| Compound | Space group | Method | Enthalpy of formation [eV per atom] | expt. |
|---|---|---|---|---|
| tetragonal NH4AlI4 | I4_1/a | r²SCAN+rVV10 | -0.61 | - |
| trigonal Rb2KBi2Cl9 | P321 | r²SCAN+rVV10 | -1.71 | - |
| rhombohedral SnGeTeSe | R3m | r²SCAN+rVV10 | -0.18 | - |
| Hf2Co2Ga | Immm | r2SCAN meta-GGA | -0.39 | - |
| orthorhombic HgZnS2 | Pmc2_1 | r2SCAN meta-GGA | -0.58 | - |
| CaLaGa3OS6 | P21 | r2SCAN meta-GGA | -1.68 | - |
| trigonal Ba2Fe2AlF11 | P3_2 | r²SCAN+U | -3.51 | - |
| triclinic HgAl2TeSe3 | P1 | r²SCAN+rVV10 | -0.71 | - |
| tetragonal TlCrF3 | P4/mbm | r²SCAN+U | -2.42 | - |
| hexagonal NbCrAlC | P6_3mc | r2SCAN meta-GGA | -0.30 | - |
| triclinic La6CoRhIn2 | P-1 | r2SCAN meta-GGA | -0.43 | - |
| trigonal NaYGeCl6 | P-31c | r²SCAN+rVV10 | -1.98 | - |
| ferroelectric CsH2PO4 | - | r2SCAN meta-GGA | -1.96 | CsH2PO4 (P21/m): formation enthalpy = -374 kcal/mol (298 K) |
| tetragonal ZrIrPt2 | P4/mmm | r2SCAN meta-GGA | -0.98 | - |
| monoclinic Hf2MnGa2 | C2/m | r2SCAN meta-GGA | -0.46 | - |
| Sr2Ni12Ge7 | P-6 | r2SCAN meta-GGA | -0.34 | - |